{"formula": "tetragonal Ca₅Si₃", "sg": "I4/mcm, #140", "xc": "DFT (r2SCAN)", "magnetic moment [μ_B/atom]": 0.00}
{"formula": "rhombohedral Ca₂TmSbO₆", "sg": "R-3, #148", "xc": "hybrid DFT (HSE06)", "remark": "4f moments left out", "magnetic moment [μ_B/atom]": 0.00}
{"formula": "tetragonal Cu₃MgO₄", "sg": "P4₂/m, #84", "xc": "r2SCAN+U", "magnetic moment [μ_B/atom]": 0.00}
{"formula": "monoclinic BiIn₂O₅", "sg": "C2/c, #15", "xc": "DFT (r2SCAN)", "remark": "the magnetic order is undecided", "magnetic moment [μ_B/atom]": 0.05}
{"formula": "orthorhombic Sc₂SiAs", "sg": "Cmcm, #63", "xc": "DFT (r2SCAN)", "magnetic moment [μ_B/atom]": 0.00}
{"formula": "orthorhombic Sr₂Rh₂Zn", "sg": "Immm, #71", "xc": "DFT (r2SCAN)", "magnetic moment [μ_B/atom]": 0.00}
{"formula": "tetragonal ThOTe", "sg": "P4/nmm, #129", "xc": "HSEsol", "magnetic moment [μ_B/atom]": 0.00}
{"formula": "orthorhombic Pu₂Si₃", "sg": "Fmmm, #69", "xc": "DFT (r2SCAN)", "magnetic moment [μ_B/atom]": 0.00}
{"formula": "cubic TiTa₃N₄", "sg": "Pm-3m, #221", "xc": "DFT (r2SCAN)", "magnetic moment [μ_B/atom]": 0.00}
{"formula": "orthorhombic BaCaV₂O₇", "sg": "Pnma, #62", "xc": "r2SCAN+U", "magnetic moment [μ_B/atom]": 0.00}
{"formula": "tetragonal Ti₅In₂Sb", "sg": "I4/mcm, #140", "xc": "DFT (r2SCAN)", "magnetic moment [μ_B/atom]": 0.00}
{"formula": "tetragonal Ti₂NbSb", "sg": "P4/mmm, #123", "xc": "DFT (PBEsol)", "magnetic moment [μ_B/atom]": 0.00}
{"formula": "orthorhombic BeHCl", "sg": "Immm, #71", "xc": "r2SCAN+rVV10", "magnetic moment [μ_B/atom]": 0.00}
{"formula": "cubic SrRh₂", "sg": "Fd-3m, #227", "xc": "DFT (r2SCAN)", "magnetic moment [μ_B/atom]": 0.18}
{"formula": "monoclinic Y₆Ir₂O", "sg": "C2/m, #12", "xc": "DFT (r2SCAN)", "magnetic moment [μ_B/atom]": 0.00}
{"formula": "tetragonal Ni₅Ge", "sg": "P4/mmm, #123", "xc": "DFT (r2SCAN)", "remark": "the magnetic order is undecided", "magnetic moment [μ_B/atom]": 0.35}